Computed values

Within HSE06, Mn3 Ni1 O8 (R$\bar{3}$m) is found to have a theoretical minimum direct band gap of 2.68 eV.

Br3 Cs1 Ti1 (C2/m) was studied in HSE06, where its theoretical minimum direct band gap equals 2.43 eV.